compound	space group	method	high-frequency dielectric constant ε_∞	ionic permittivity	refraction index	birefringence δ	sub-bandgap reflectance	electronic contribution to the polarizability [Å³ per formula unit]
CsMgCl3	P63/mmc	r2SCAN and r2SCAN+rVV10	2.68	3.62	1.64	0.008	0.059	11.8
Sr2MgTeO6	C2/m, no. 12	r2SCAN	3.46	10.9	1.86	0.008	0.090	13.4